Simulation summary

DD-r2SCAN gives a pair made of a Ga substitutional on Al and a C substitutional on N in w-aluminum nitride (in its lowest form at each charge) (remark: not checked against measurements) a minimum principal component of the elastic dipole tensor for q = 0 (positive = expansive) of 4.1 eV, a median of the three elastic dipole tensor eigenvalues for the defect with charge 0 (positive when the crystal tends to expand) of 9.3 eV and a largest principal value of the elastic dipole tensor in charge state 0 (positive for lattice expansion) of 10.0 eV.
PBEsol on HSE06 geometries gives Cl on O's site next to Y on Al's site in alpha-Al2O3 in R-3c (charge 0, spin 1/2, about C1 symmetry, nucleus: O with 3 Al at 1.80 to 1.91 Å and 1 Y at 2.16 Å, 2.16 Å from the atom with the most spin) (remark: this charge is never the stable one) an isotropic ¹⁷O HFCC of -3.14 MHz, a uniaxial hyperfine constant b of the oxygen-17 nucleus (A∥ = a + 2b) of -2.30 MHz and an atomic spin population (Voronoi partitioning) of 0.029 electrons.
HSE06 on r2SCAN+rVV10 geometries gives 2H-MoSe2:P (P63/mmc, [P] = 6.7×10²⁰ cm⁻³, 2.08% of Se sites) (bulk layered crystal, periodic array of neutral dopants, at the undoped r2SCAN+rVV10 lattice, no spin-orbit coupling) (remark: this method missed its lab check) a m_opt (pristine host, rigid-band model, equal hole density) of 0.911 m_e and an unscreened plasma frequency ħω_p (rigid-band model of the undoped host, same hole density) of 1.01 eV.
rev-vdW-DF2 predicts that the reaction SiH3CH3* → SiH2CH3* + H* on Si-terminated NbSi2(10-12) precovered with 7.8 CH3 per nm² (1.53 nm² cell) (remark: this method missed its lab check on clean surfaces' barriers; the barrier may be far too high, as the path may not begin at the reactant's lowest pose; the surface itself rearranges; the layer rearranges into a higher form than its reference, and a lower one may exist; may include a further rebuilding of the surface; any barrier to entering the layer is left out) has an apparent activation barrier, referenced to the gas-phase reactant of 0.09 eV.
HSE06 on r2SCAN geometries predicts that an In atom (bonded to 6 O; to 5 O without the defect; 2.85 Å from the defect) at an O vacancy (charge +2; the missing O was bonded to 3 In and 1 Ga; nearest metals In at 2.3 Å, In at 2.3 Å, Ga at 2.5 Å, In at 2.9 Å and Ga at 3.6 Å) in In-Ga-O in the amorphous phase (In:Ga at. ratio 1:2) (remark: such values missed their lab check, which had only other elements; a learned potential made the glass; includes a lasting rearrangement of the glass) has a ¹¹⁵In quadrupolar coupling constant C_Q of 239 MHz.
PBEsol gives an isolated Al adatom at the A-type step (square microfacet) of Ti(0001) a dNN(Ti) at the step foot of 2.70 Å and a magnitude of the Hirshfeld spin moment at the step's foot of 0.01 Bohr magnetons.
r2SCAN+rVV10//rev-vdW-DF2 predicts that Al(Me-amd)(C2H5)2 adsorbed on Al-terminated NiAl(100) (Me-amd: N,N'-dimethylacetamidinate) (remark: the same calculation in rev-vdW-DF2 missed its lab check on binding energies; a bond is so stretched that an adsorbate may be little more than its pieces) has a ΔG_ads (harmonic approximation, 200 °C, 10 Pa) of -1.74 eV, a ΔG_ads (harmonic approximation, 300 °C, 10 Pa) of -1.36 eV and a ΔG_ads (harmonic approximation, 400 °C, 10 Pa) of -0.99 eV.
RPBE on r2SCAN geometries predicts that Ir at an interstitial site in nickel disilicide in Fm-3m (remark: not checked against measurements; it pushes an atom of Ni off its site) has a solution energy of Ir relative to bulk Ir of 0.10 eV.
r2SCAN on HSE06 geometries gives La on Zr's site next to N on O's site in HfZrO4 in Pc (polar orthorhombic phase, Hf and Zr in alternate (001) planes, charge +1, spin 1/2, on the O site with 2 Hf and 2 Zr at a mean 2.19 Å, about C1 symmetry, nucleus: O with 2 Zr at 2.12 to 2.27 Å and 2 Hf at 2.13 to 2.36 Å, 2.67 Å from the atom with the most spin) (remark: in a test radical the isotropic part was over 25% off the all-electron value) an isotropic ¹⁷O HFCC of -3.56 MHz and a uniaxial hyperfine constant b of the oxygen-17 nucleus (A∥ = a + 2b) of -2.83 MHz.
r2SCAN on HSE06 geometries gives a vanadium substitutional on Si in beta-silicon carbide (3C polytype, charge 0, spin 1/2, about D2d symmetry, nucleus: C with 3 Si at 1.87 to 1.88 Å and 1 V at 1.96 Å, 1.96 Å from the atom with the most spin, mean of 4 alike) (remark: in a test radical the isotropic part was over 25% off the all-electron value) a ¹³C Fermi contact term a of -16.4 MHz and a b(¹³C) (where A∥ = a + 2b) of 0.69 MHz.
r²SCAN gives a-Al2O3/a-Si3N4 interface with a nearby nitrogen vacancy (1.8 Å into the amorphous Si3N4 from interface 2, at a site bonded to 3 Si) (remark: one site in one model; one charge is only metastable; the glass itself may hold the carrier; the same calculation in HSE06 missed its lab check) an Et − Ev (+2/+1), a-Si3N4 of -0.06 eV.
RPBE//rev-vdW-DF2 gives the elementary step Si3H8* ⟶ SiH3SiH2* + SiH3* on TaSi2(10-12) (Si termination) precovered with 3.9 N(CH3)2/nm² (1.53 nm² cell) (remark: not checked against measurements; an adsorbed state may be short-lived; it may split as it lands; the surface itself rearranges; the layer rearranges into a higher form than its reference, and a lower one may exist) a surface reaction energy ΔE, each adsorbate in its own cell of 0.05 eV.
a collision-limit estimate on r2SCAN-D4//PBE0-D3(BJ) predicts that the gas-phase reaction Ru(C2Me2)(CO)4 → Ru(CO)4 + butyne (C2Me2: 2-butyne, butyne: 2-butyne) (remark: not checked against measurements) has a maximum possible log10 k∞ at 200 °C, k∞ in s⁻¹ of 7.1, a maximum possible log10 k∞ at 300 °C, k∞ in s⁻¹ of 9.2 and a maximum possible log10 k∞ at 400 °C, k∞ in s⁻¹ of 10.6.
PBEsol ΔSCF on HSE06 geometries gives an added Al atom (bonded to 4 N at 1.77 to 2.05 Å; 1.4 Å into the amorphous Si3N4 from the interface) at a Si dangling bond (backed by three N) with Al in place of the Si (charge +2; 1.4 Å into the amorphous Si3N4 from the interface) in a stack of SiO2 film on Si3N4 (remark: atoms' shifts narrowly missed their lab check; one small model of the interface; atoms move off their sites) an Al 2p core-electron binding energy (CEBE) relative to Ev of amorphous Si3N4, after one-point calibration to experiment of 75.72 eV.
PW6B95-D3(BJ)//ωB97X-D3(BJ) gives the gas-phase protolysis WOF4 + PH3 → WO(PH2)F3 + HF (remark: the same calculation in ωB97M-V missed its lab check on transition metals' reaction enthalpies) a H(products) − H(reactants) at 298 K of 99.5 kJ/mol.
CCSD(T)//ωB97X-D3(BJ) gives the formation of MoO(NH2NH)(OH)Cl2 from MoO2Cl2 and N2H4 via gas-phase addition (remark: not checked against measurements) a H(products) − H(reactants) at 298 K of -37.4 kJ/mol.
rev-vdW-DF2 with HSE06 band edges predicts that Pt on Al's site in Ga3AlP4 in P-43m (an ordered alloy, with the pure elements as reservoirs) (remark: a lower state may be missing; not checked against measurements) has a formation energy with the Fermi level at midgap of 2.14 eV and a favored charge state for the Fermi level at the gap center of -1 e.
binary-encounter-Bethe (BEB) theory on G0W0 levels//ωB97X-D3(BJ) gives gaseous AgI (name: silver monoiodide) (remark: not checked against measurements) a peak electron-impact TICS of 11.8 Å² and an E(σ_max) for electron-impact ionization of 59 eV.
B3LYP-D4/C-PCM predicts that the fifth transition state in the aqueous cleavage of the Si-N bond of SiF3-NHSiH3 (a cluster model of silicon nitride) by acid hydrolysis with H3O⁺ (2 further explicit waters, etchant at 1 mol/L, associative path; at this point: Si-N breaks and 2 H transfers) has a Si-N bond distance (bond to the leaving group) of 3.015 Å and an unsigned wavenumber of the imaginary mode of 93 cm-1.
RPBE gives zinc telluride in F-43m (in shear on (111) along [1-10], other stresses relaxed) a true stress in shear at 21% strain of 2.92 GPa, a true stress in shear at 24.5% strain of 3.19 GPa, a true stress in shear at 28% strain of 3.40 GPa, a true stress in shear at 31.5% strain of 3.55 GPa, a true stress in shear at 35% strain of 3.66 GPa and a true stress in shear at 38.5% strain of 3.72 GPa.
r2SCAN on HSE06 geometries predicts that an Ir substitutional on Si in beta-silicon nitride in P63/m (charge -2, spin 1/2, about C1 symmetry, nucleus: Si with 4 N at 1.63 to 1.77 Å, 3.04 Å from the atom with the most spin) (remark: the ground state is unsure; the isotropic part lacks core polarization) has a ²⁹Si isotropic hyperfine coupling constant of -13.5 MHz and a ²⁹Si dipolar hyperfine coupling T (A∥ = a_iso + 2T) of -1.04 MHz.
r2SCAN on rescaled PBEsol geometries gives an unsupported 0.68-nm-thick nanosheet with (111) faces, made of platinum in Fm-3m (3 atomic layers, with 7.5 Cl atoms/nm² adsorbed in an ordered layer on the top face) (remark: this method missed its lab check on elements' work functions) an average work function of the top and bottom surfaces of 5.71 eV.
r2SCAN ΔSCF predicts that an O atom (neighbours Zn at 2.04 Å (which has 4 O), Zn at 2.05 Å (4 O), Zn at 2.07 Å (4 O), In at 2.07 Å (4 O); 2.31 Å from the defect) at an O vacancy (charge +2; the missing O was bonded to 2 In and 2 Zn; nearest metals In at 2.1 Å, In at 2.2 Å, Zn at 2.4 Å, Zn at 2.7 Å and Zn at 3.3 Å) in amorphous In-Zn oxide (In:Zn = 1:1) (remark: not checked against measurements; a learned potential made the glass; without the cell's charged background, about 0.2 eV higher per unit of positive charge) has a ΔBE(O 1s) relative to the O mean in the defect-free film of 0.47 eV.
PBEsol gives the band of the symmetric Mo-F stretch of F bonded to three Mo (one mode per cell) at the reacting site before the step F* + SiMe3* → SiMe3F (earlier: SiMe3F dissociates at its bond to F) on pristine Mo(110) slab (1.1 nm² cell) (remark: such values missed their lab check in r2SCAN+rVV10) a harmonic vibrational frequency of 396 cm-1.
RPBE on r2SCAN+rVV10 geometries predicts that a zero-bias junction of w-Al0.67Sc0.33N(0001) with Ti-terminated TiN(111) on both sides (8 cation planes thick, ordered alloy with zigzag chains of the rarer cation, rock-salt TiN strained to fit the film, abrupt single-domain model, with Pt in place of the metal of the electrode's first plane at its top interface) (remark: not checked against measurements; the electrode is strained by up to 5.6%; an electrode reconstructed) has a difference in electron barrier height averaged over both contacts (upward minus downward polarisation) of -0.18 eV and a net energy change on reversing the polarization from down to up of -2.04 J m⁻².
HSE06 on r2SCAN geometries predicts that an O atom (bonded to 3 In and 1 Ga; 3.18 Å from the defect) at an O vacancy (charge +2; the missing O was bonded to 3 In and 1 Ga; nearest metals In at 2.4 Å, In at 2.5 Å, Ga at 2.7 Å, In at 2.7 Å and Ga at 3.2 Å) in In-Ga-O in the amorphous phase (In:Ga at. ratio 1:1) (remark: such values missed their lab check; a learned potential made the glass; the structure isn't a minimum in HSE06) has a C_Q(¹⁷O) of 3.07 MHz.
HSE06 predicts that Cl_{i} diffusion in zinc-blende gallium arsenide (path: the lowest for long-range travel, charge -1) has a migration energy of 0.86 eV.
harmonic transition-state theory on RPBE//rev-vdW-DF2 gives the reaction Hf(N(CH3)2)2(Cp)* → Hf(N(CH3)2)2* + (Cp)* on Hf/N-terminated HfN(100) (remark: the barrier may be too low, as DFT didn't follow the whole path; a much lower path may exist; DFT didn't follow the whole path) a log10 k_fwd (s⁻¹) at 200 °C of -1.8, a log10 k_fwd (s⁻¹) at 300 °C of 0.8, a log10 k_fwd (s⁻¹) at 400 °C of 2.7 and a log₁₀(k_−1/s⁻¹), reverse step, per site with θ = 1 for each reacting adsorbate, T = 300 °C of 0.4.
r²SCAN predicts that a-La2O3/a-SiO2 interface with a nearby oxygen vacancy (1.2 Å into the amorphous SiO2 from interface 1, total charge 0, reaction: Si-Si + HF → Si-F + H-Si) (remark: one path at one site in one model; may include a change elsewhere in the stack; the products have a lower arrangement; only H's modes are counted; not checked against measurements) has a ZPE correction to the forward barrier (H) of -0.143 eV, a ΔZPE of the forward barrier for D of -0.101 eV, a ZPVE correction to the reverse reaction barrier with H of -0.106 eV, a ZPVE correction to the reverse reaction barrier with D of -0.075 eV, a zero-point energy of the products minus that of the reactants, with hydrogen of -0.037 eV and a change in reaction energy due to zero-point energy, deuterated of -0.026 eV.
r²SCAN gives a Ga atom (bonded to 5 O; 2.59 Å from the defect) at interstitial H (charge -1; as a hydroxyl; nearest metals Ga at 2.5 Å, Ga at 2.6 Å, Zn at 2.6 Å, Zn at 2.9 Å and Zn at 3.4 Å) in Ga-Zn-O in the amorphous phase (Ga:Zn at. ratio 1:1) (remark: such values missed their lab check; a learned potential made the glass; metals trap two of the electrons; includes a lasting rearrangement of the glass) a ⁷¹Ga NMR quadrupolar coupling parameter C_Q of -5.1 MHz and an asymmetry ηQ of the quadrupole coupling tensor of 0.74.
HSE06 gives a pair made of H at an interstitial site and an O substitutional on P in zinc-blende indium phosphide (charge +1, spin 1/2, about C3v symmetry, nucleus: P with 4 In at 2.54 to 2.56 Å, 3.98 Å from the atom with the most spin, mean of 3 alike) (remark: this charge is never the stable one; the isotropic part lacks core polarization) a smallest-magnitude principal value of the ³¹P hyperfine tensor of 43.8 MHz, a median-magnitude eigenvalue of A(³¹P) of 46.3 MHz and a ³¹P A-tensor principal component of greatest magnitude of 98.2 MHz.
PBEsol on HSE06 geometries gives an Ir substitutional on Hf in monoclinic hafnia in P21/c (charge -2, spin 1/2, about C1 symmetry, nucleus: Hf with 7 O at 2.04 to 2.21 Å, 3.56 Å from the atom with the most spin) (remark: hardly checked against measurements for such a metal; this charge is never the stable one; the isotropic part lacks core polarization) a ¹⁷⁷Hf Fermi contact hyperfine interaction of 7.42 MHz and an axial part (A∥ − A_iso)/2 of the ¹⁷⁷Hf hyperfine tensor of 0.69 MHz.